Computed values

tetragonal vanadium disulfide (VS2) in P4_2/mnm by PBEsol => mean density of states in a window of roughly ±0.2 eV centred on E_F 0.772 states/eV per atom
cubic strontium gold nitride (Sr3AuN) in Pm-3m by PBEsol => mean density of states in a window of roughly ±0.2 eV centred on E_F 0.533 states/eV per atom, G_Hill 26.90 GPa, E_VRH 67.47 GPa, elastic stiffness constant C11 96.24 GPa, elastic stiffness constant C12 20.49 GPa, elastic stiffness constant C44 21.34 GPa
trigonal Ni-Ti-Al compound NiTiAl2 in P3m1 by r²SCAN => mean density of states in a window of roughly ±0.2 eV centred on E_F 0.656 states/eV per atom, average v_F 2.489 10⁵ m/s, intraband plasma frequency ω_p (isotropic average) 2.514 eV, in-plane Drude plasma frequency 2.345 eV, Drude ħω_p (c-axis component) 2.821 eV, ρ_0λ averaged over transport directions 20.56 10⁻¹⁶ Ω m²
cubic V-Mo-Cr compound V2MoCr in F-43m, (001)-plane biaxial strain: +3%, cell clamped out of plane by MS1 => mean density of states in a window of roughly ±0.2 eV centred on E_F 0.986 states/eV per atom, average v_F 4.421 10⁵ m/s, E_strain 36.53 meV atom⁻¹, average in-plane stress (tensile positive) 13.61 GPa
tetragonal Lu-Ti-Ga compound LuTi2Ga4 in I4/mmm, +2.4% [001] uniaxial strain by HSE06 => mean density of states in a window of roughly ±0.2 eV centred on E_F 0.522 states/eV per atom
tetragonal W-Pt-Ni compound WPtNi in P4/nmm by r²SCAN => mean density of states in a window of roughly ±0.2 eV centred on E_F 0.774 states/eV per atom, spin polarization near E_F -30.81 %, maximum atom-resolved spin moment 0.871 μB
orthorhombic Ta-Ir compound TaIr in Cmcm by PBEsol => mean density of states in a window of roughly ±0.2 eV centred on E_F 0.599 states/eV per atom, average v_F 4.207 10⁵ m/s, G_Hill 95.13 GPa, E_VRH 256.5 GPa, intraband plasma frequency ω_p (isotropic average) 4.619 eV, ρ_0λ averaged over transport directions 11.68 10⁻¹⁶ Ω m²
orthorhombic Ta-Pt compound TaPt in Amm2 by LDA => mean density of states in a window of roughly ±0.2 eV centred on E_F 0.823 states/eV per atom